a collision-limit estimate on CCSD(T)//PBE0-D3(BJ) gives the gas-phase reaction SiMe3(SiMe3) → SiMe3 + SiMe3 (remark: not checked against measurements) a log10 of an upper bound on the high-pressure rate constant in s⁻¹ at 200 °C of -17.1, a log10 of an upper bound on the high-pressure rate constant in s⁻¹ at 300 °C of -10.8 and a log10 of an upper bound on the high-pressure rate constant in s⁻¹ at 400 °C of -6.3.

a collision-limit estimate on PBE0-D3(BJ) gives the gas-phase reaction MnCp(C2H4)(CO)2 → MnCp(CO)2 + C2H4 (remark: not checked against measurements; a ground state's spin is unsure) a log10 of an upper bound on the high-pressure rate constant in s⁻¹ at 200 °C of 7.1, a log10 of an upper bound on the high-pressure rate constant in s⁻¹ at 300 °C of 9.3 and a log10 of an upper bound on the high-pressure rate constant in s⁻¹ at 400 °C of 10.9.

a collision-limit estimate on PBE0-D3(BJ) predicts that the gas-phase reaction AlMe3(PH3) → AlMe3 + PH3 (remark: not checked against measurements) has a log10 of an upper bound on the high-pressure rate constant in s⁻¹ at 200 °C of 12.1 and a log10 of an upper bound on the high-pressure rate constant in s⁻¹ at 300 °C of 12.9.

a collision-limit estimate on ωB97M(2)//PBE0-D3(BJ) gives the gas-phase reaction B(allyl)Cl2 → BCl2 + allyl (remark: not checked against measurements) a log10 of an upper bound on the high-pressure rate constant in s⁻¹ at 200 °C of -23.2, a log10 of an upper bound on the high-pressure rate constant in s⁻¹ at 300 °C of -15.9 and a log10 of an upper bound on the high-pressure rate constant in s⁻¹ at 400 °C of -10.8.